Simulation summary

TeSe3O in P1 was studied in HSE06+SOC, where its ni(900 K) equals 2.3e+15 cm^-3. CaMg2CrN4 in Pmn2_1 was studied in r2SCAN+SOC, where its ni(900 K) equals 5.5e+15 cm^-3. half-Heusler TaRuSb was studied in r2SCAN+SOC (remark: The undoped crystal's own electrons and holes change the coefficient by 10 μV/K or more up to 10¹⁹ per cm³ at 900 K, and the second set's often at heavier doping and lower temperature too. Those values hang on the gap, and on giving electrons and holes the same relaxation time. HSE06 gives these bands a gap of 1.27 eV), where its ni(600 K) equals 3.4e+16 cm^-3 and its ni(900 K) equals 1e+18 cm^-3. Within r2SCAN+SOC, InF in P4/nmm (remark: The undoped crystal's own electrons and holes change the coefficient by 10 μV/K or more up to 10²¹ per cm³ at 300 K, up to 10²¹ at 600 K and up to 10²¹ at 900 K, and the second set's often at heavier doping and lower temperature too. Those values, of which some even have their sign reversed, hang on the overlap, and on giving electrons and holes the same relaxation time. r2SCAN can close a real gap. HSE06 gives these bands no gap) is found to have a ni(300 K) of 6.1e+20 cm^-3, a ni(600 K) of 6.2e+20 cm^-3 and a ni(900 K) of 6.4e+20 cm^-3. Sr3Mg2Cu2Sb4 in P-3m1 was studied in r2SCAN+SOC (remark: The undoped crystal's own electrons and holes change the coefficient by 10 μV/K or more up to 10¹⁸ per cm³ at 600 K and up to 10¹⁹ at 900 K, and the second set's often at heavier doping and lower temperature too. Those values hang on the gap, and on giving electrons and holes the same relaxation time. r2SCAN usually makes a gap too narrow. HSE06 gives these bands a gap of 0.60 eV), where its ni(300 K) equals 1.5e+16 cm^-3, its ni(600 K) equals 1.3e+18 cm^-3 and its ni(900 K) equals 8.1e+18 cm^-3. Within r2SCAN+SOC, BaS2 in C2/c is found to have a ni(900 K) of 4.2e+15 cm^-3. Within HSE06+SOC, BaAgP in P6_3/mmc is found to have a ni(600 K) of 3.4e+16 cm^-3 and a ni(900 K) of 7.9e+17 cm^-3. Within HSE06+SOC, rock-salt LaSb is found to have a ni(300 K) of 1.7e+20 cm^-3, a ni(600 K) of 1.9e+20 cm^-3 and a ni(900 K) of 2.1e+20 cm^-3.